Q: What does ωB97X-D3(BJ) give for the transition state of the gas-phase protolysis WH2Cp2 + H2O2 → WH(OOH)Cp2 + H2 (singlet path)?
A: The forming H-H bond distance is 0.89 Å and the Mayer bond-order index for the developing H-H bond is 0.65.